Nb8Ag [I4/mmm], ε_biax = +1% in the (001) plane; GFN1-xTB (tight binding) (remark: without LO-TO splitting); top optical phonon 205 cm-1
SrZnGaGe2 [I-4m2]; PET-MAD-S 1.6 (machine-learned potential) (remark: doubtful: it relaxed to a cell whose proportions differ from the given one's by over 8%); elastic constant C11 56.38 GPa; elastic constant C12 62.20 GPa; elastic constant C13 41.87 GPa; elastic constant C33 50.12 GPa; elastic constant C44 15.30 GPa
W3MoSe8 [P-6m2], ε_biax = -1.2% in the (0001) plane; r²SCAN+rVV10; lattice constant a 3.261 Å; lattice constant c 26.42 Å; density 8.728 g/cm³; mean distance to the nearest neighbour 2.522 Å; shortest distance from Se to its first shell of neighbours 2.519 Å; longest distance from Se to its first shell of neighbours 2.523 Å
TaVN2 [Pmn21]; DFT-HSE06; density of states within about 0.2 eV of the Fermi level 0.191 states/eV per atom
CoPtNi2N [P4/mmm]; MS0 (remark: not the ground state; doubtful: it includes the strain energy of another functional's geometry); energy of formation 0.00 eV/atom
TiIrCu [Cmcm], using the ZrIrCu cell parameters; DFT-HSE06; density of states within about 0.2 eV of the Fermi level 0.543 states/eV per atom
SmIr2Ge2 [I4/mmm]; LDA+U; net moment 1.20 μB/atom
TiNbGaAl [Pmmm], -2% biaxial strain in the (100) plane; PET-OMat-S (machine-learned potential); lowest optical phonon at the zone centre (negative if imaginary) 151.2 cm⁻¹